First-principles data

Formula, Space group, Case, Method, Surface energy [J/m2], observed
orthorhombic ordered TaAs0.5P0.5(100) surface, #44, 8.4 Å film, PET-OMat-S (machine-learned potential), 2.3, -
Cd, I4/mmm, "(001) surface, 13.1 Å film", PET-OMat-S (machine-learned potential), 0.6, Cd (phase not stated): mean surface energy = 0.67 J/m² (573 K)